Simulation summary

HSE06 run on baddeleyite (zirconium(IV) oxide), C substitutional on O complexed with a Hf substitutional on Zr, charge -1, spin 1/2, on the O site with 4 Zr at a mean 2.21 Å, about C1 symmetry, nucleus: Zr with 6 O at 2.06 to 2.33 Å and 1 C at 2.19 Å, 2.19 Å from the atom with the most spin (remark: this charge is never the stable one; the isotropic part is numerically unsure by about 3 MHz; the isotropic part lacks core polarization) finished: isotropic ⁹¹Zr HFCC = -36.2 MHz